Computed values

Q: What does B3LYP-D4/C-PCM give for the second transition state in the aqueous cleavage of the Si-N bond of Si(NH2)2(OH)-NHSiH3 (a cluster model of silicon nitride) by water (helped by ethylenediamine) (3 further explicit waters, etchant at 1 mol/L, associative path; at this point: H transfer)?
A: The Si–N distance to the leaving group is 1.751 Å and the magnitude of the imaginary wavenumber is 1015 cm⁻¹.

Q: What does B3LYP-D4/C-PCM give for TS1 of aqueous Si-N scission by HF2⁻ (silicon nitride modeled as the cluster Si(NH2)F2-NHSiH3) (3 further explicit waters, etchant at 1 mol/L, associative path; at this point: Si-F forms and H transfer)?
A: The Si–N distance to the leaving group is 1.694 Å, the magnitude of the imaginary wavenumber is 123 cm⁻¹, the Si···F distance for the bond being formed is 2.401 Å and the angle between the incoming and leaving groups at the reaction center is 81 degrees.

Q: What does B3LYP-D4/C-PCM give for the seventh intermediate in the aqueous cleavage of the Si-N bond of Si(NH2)2F-NHSiH3 (a cluster model of silicon nitride) by F⁻ (6 further explicit waters, etchant at 1 mol/L, associative path; at this point: adduct)?
A: The Si–N distance to the leaving group is 1.990 Å, the new Si–O bond length is 1.650 Å and the angle between the newly formed bond and the leaving-group bond is 91 degrees.

Q: What does B3LYP-D4/C-PCM give for the fourth transition state in the aqueous cleavage of the Si-N bond of Si(NH2)2(OH)-NHSiH3 (a cluster model of silicon nitride) by HF (3 further explicit waters, etchant at 1 mol/L, associative path; at this point: Si-F forms)?
A: The Si–N distance to the leaving group is 1.733 Å, the magnitude of the imaginary wavenumber is 116 cm⁻¹, the Si···F distance for the bond being formed is 2.507 Å and the angle between the incoming and leaving groups at the reaction center is 174 degrees.

Task: estimate the B3LYP-D4/C-PCM result for the third intermediate in the aqueous cleavage of the Si-N bond of Si(NH2)2F-NHSiH3 (a cluster model of silicon nitride) by HF (3 further explicit waters, etchant at 1 mol/L, associative path; at this point: adduct).
Answer: Si–N distance to the leaving group 1.781 Å, new Si–O bond length 1.759 Å and angle between the newly formed bond and the leaving-group bond 91 degrees

Q: What does B3LYP-D4/C-PCM give for the third intermediate in the aqueous cleavage of the Si-N bond of Si(NH2)2F-NHSiH3 (a cluster model of silicon nitride) by acid hydrolysis with H3O⁺ (3 further explicit waters, etchant at 1 mol/L, associative path; at this point: adduct)?
A: The Si–N distance to the leaving group is 1.732 Å, the new Si–O bond length is 1.638 Å and the angle between the newly formed bond and the leaving-group bond is 123 degrees.

Task: estimate the B3LYP-D4/C-PCM result for the third transition state in the aqueous cleavage of the Si-N bond of Si(CH3)(OH)2-NHSiH3 (a cluster model of SiCN) by HF with H3O⁺ (3 further explicit waters, etchant at 1 mol/L, its parts already together, associative path; at this point: Si-N breaks and H transfer).
Answer: Si–N distance to the leaving group 2.782 Å and magnitude of the imaginary wavenumber 248 cm⁻¹

Task: estimate the B3LYP-D4/C-PCM result for the second intermediate in the aqueous cleavage of the Si-N bond of SiF-NH at a corner of the cage Si4(NH)6, whose other corners bear H (a cluster model of silicon nitride) by water (helped by H3PO4) (3 further explicit waters, etchant at 1 mol/L, associative path; at this point: adduct).
Answer: Si–N distance to the leaving group 1.742 Å, new Si–O bond length 1.674 Å and angle between the newly formed bond and the leaving-group bond 123 degrees

Task: estimate the B3LYP-D4/C-PCM result for the third intermediate in the aqueous cleavage of the Si-N bond of Si(NH2)2F-NHSiH3 (a cluster model of silicon nitride) by H3PO4 (2 further explicit waters, etchant at 1 mol/L, associative path; at this point: adduct).
Answer: Si–N distance to the leaving group 1.764 Å

Q: What does B3LYP-D4/C-PCM give for the second intermediate in the aqueous cleavage of the Si-N bond of SiF3-N(SiH3)2 (a cluster model of silicon nitride) by NH2OH (by its O) (3 further explicit waters, etchant at 1 mol/L, associative path; at this point: adduct)?
A: The Si–N distance to the leaving group is 1.988 Å, the new Si–O bond length is 1.642 Å and the angle between the newly formed bond and the leaving-group bond is 88 degrees.

Q: What does B3LYP-D4/C-PCM give for the fifth transition state in the aqueous cleavage of the Si-N bond of Si(NH2)F2-N(SiH3)2 (a cluster model of silicon nitride) by water (3 further explicit waters, in pure water, associative path; at this point: Si-N breaks)?
A: The Si–N distance to the leaving group is 2.444 Å and the magnitude of the imaginary wavenumber is 99 cm⁻¹.

Q: What does B3LYP-D4/C-PCM give for the fourth transition state in the aqueous cleavage of the Si-N bond of Si(NH2)3-N(CH3)SiH3 (a cluster model of SiCN) by H3PO4 (3 further explicit waters, etchant at 1 mol/L, associative path; at this point: Si-N breaks)?
A: The Si–N distance to the leaving group is 2.985 Å and the magnitude of the imaginary wavenumber is 54 cm⁻¹.